Simulation summary

compound; method; magnetic moment per atom [μB/atom]
CdI2-type vanadium(II) iodide; BEEF-vdW; 1.00
α-molybdenum(III) chloride; vdW-DF-cx; 0.00